DFT results

- InSn2Sb3 (space group I4/mmm), Se substituting for Sb (next to 1 In and 5 Sn), 1 in 15: LDA (remark: doubtful) DOS within ~0.4 eV of EF 0.478 states/eV per atom
- NaLiScSbS4 (space group P2/m): LDA mean atomic volume 19.1 Å³ per atom
- Y3NiZn2Al3 (space group P-62m, hexagonal), neutral yttrium monovacancy (V(Y)), periodic cell with 27 atoms: r2SCAN DOS within ~0.4 eV of EF 0.626 states/eV per atom
- MnSb2 (space group Pa-3, cubic): BEEF-vdW net spin moment 1.02 Bohr magnetons per atom
- In3Ga3Al2Sb8 (space group Cm, monoclinic): HSE06 calculated maximum gap around the Fermi energy 0.414 eV, calculated gap between the highest occupied and lowest unoccupied levels 0.414 eV
- HfNi2As2 (space group P-3m1), neutral Hf vacancy, 30-atom cell, from the pure elements: r2SCAN formation enthalpy 3.09 eV
- Ru2Al3 (space group I4/mmm, tetragonal), substitutional indium impurity at the ruthenium site (In(Ru)), 1 of 10 replaced: revTPSS DOS within ~0.4 eV of EF 0.293 states/eV per atom
- Ag14SnGe (space group Amm2, orthorhombic): LDA DOS within ~0.4 eV of EF 0.289 states/eV per atom
- K2NiBr5 (space group I4mm, tetragonal), neutral potassium self-interstitial (K(i)), periodic cell with 32 atoms: PBEsol max. displacement of host atoms 3.180 Å
- Fe2Co3, slab cut parallel to the (0001) plane, t_film ≈ 10 Å, surface ∥ parent {111}_cubic, outermost Fe → Ni: PBEsol vacuum work function 5.08 eV
- Ga5BAs6 (space group Pm, monoclinic): SCAN+rVV10 strong-absorption onset (α = 10 μm⁻¹) 2.070 eV, power reflection coefficient at 589 nm 38.60 %, index of refraction at 589 nm 4.215, k (589 nm) 0.514, index of refraction at 193 nm 1.320, k (193 nm) 2.743
- Sn2Ge3 (space group C2, monoclinic), substitutional indium impurity at the tin site (In(Sn)) (next to 2 Ge and 2 Sn), 1 of 12 replaced: r2SCAN lattice constant a 13.46 Å, lattice parameter b 6.041 Å, c-axis lattice parameter 9.520 Å, mean dopant–neighbour distance over the 4 closest atoms 2.704 Å, per-atom volume change ΔV/V0 -0.087 %